DFT results

compound; case; theory; remark; ΔE_seg, most stable site, referenced to the like site in bulk NiSi (negative for binding) [eV]
cobalt substituted for nickel at the (111) twin boundary in MnP-structured NiSi; 0.88 solute atoms/nm²; GGA-PBEsol; "not checked against measurements; the solute's site lies off the boundary plane"; 0.05